At the r2SCAN level, tungsten aluminum boride MAB phase (r²SCAN meta-GGA geometry, axes labelled b, a, c from longest to shortest) shows an areal ballistic conductance for transport normal to the (111) plane of 0.377 ×10¹⁵ S/m².
At the LAK level, GaHf2 (I4/mcm) (relaxed using the r2SCAN functional) shows an areal ballistic conductance for transport normal to the (001) plane of 0.764 ×10¹⁵ S/m², an areal ballistic conductance for transport normal to the (100) plane of 0.503 ×10¹⁵ S/m², an areal ballistic conductance for transport normal to the (110) plane of 0.495 ×10¹⁵ S/m², an areal ballistic conductance for transport normal to the (101) plane of 0.714 ×10¹⁵ S/m² and an areal ballistic conductance for transport normal to the (111) plane of 0.681 ×10¹⁵ S/m².
At the LAK level, Pb3Y (Pm-3m) (relaxed using the r2SCAN functional) shows an areal ballistic conductance for transport normal to the (001) plane of 0.757 ×10¹⁵ S/m², an areal ballistic conductance for transport normal to the (110) plane of 0.734 ×10¹⁵ S/m² and an areal ballistic conductance for transport normal to the (111) plane of 0.734 ×10¹⁵ S/m².
According to LAK, B2 ruthenium monosilicide (relaxed using the r2SCAN functional) has an areal ballistic conductance for transport normal to the (001) plane of 0.434 ×10¹⁵ S/m², an areal ballistic conductance for transport normal to the (110) plane of 0.431 ×10¹⁵ S/m² and an areal ballistic conductance for transport normal to the (111) plane of 0.436 ×10¹⁵ S/m².
At the PBEsol level, LiBi (P4/mmm) (remark: not checked against measurements) shows an areal ballistic conductance for transport normal to the (001) plane of 0.479 ×10¹⁵ S/m², an areal ballistic conductance for transport normal to the (100) plane of 0.775 ×10¹⁵ S/m², an areal ballistic conductance for transport normal to the (110) plane of 0.877 ×10¹⁵ S/m², an areal ballistic conductance for transport normal to the (101) plane of 0.735 ×10¹⁵ S/m², an areal ballistic conductance for transport normal to the (111) plane of 0.851 ×10¹⁵ S/m² and a direction-averaged specific Sharvin conductance of 0.768 ×10¹⁵ S/m².
At the PBEsol level, Pd5Ba (P6/mmm) (relaxed using the r2SCAN functional) shows an areal ballistic conductance for transport normal to the (0001) plane of 0.785 ×10¹⁵ S/m², an areal ballistic conductance for transport normal to the (10-10) plane of 0.550 ×10¹⁵ S/m², an areal ballistic conductance for transport normal to the (11-20) plane of 0.554 ×10¹⁵ S/m² and an areal ballistic conductance for transport normal to the (10-11) plane of 0.753 ×10¹⁵ S/m².
At the LAK level, OsMo2B2 (Pnnm) (r²SCAN meta-GGA geometry, axes labelled b, a, c from longest to shortest) shows an areal ballistic conductance for transport normal to the (111) plane of 0.692 ×10¹⁵ S/m².
At the RPBE level, Al3Os2 (I4/mmm) (remark: not checked against measurements) shows an areal ballistic conductance for transport normal to the (001) plane of 0.226 ×10¹⁵ S/m², an areal ballistic conductance for transport normal to the (100) plane of 0.537 ×10¹⁵ S/m², an areal ballistic conductance for transport normal to the (110) plane of 0.565 ×10¹⁵ S/m², an areal ballistic conductance for transport normal to the (101) plane of 0.528 ×10¹⁵ S/m², an areal ballistic conductance for transport normal to the (111) plane of 0.561 ×10¹⁵ S/m² and a direction-averaged specific Sharvin conductance of 0.472 ×10¹⁵ S/m².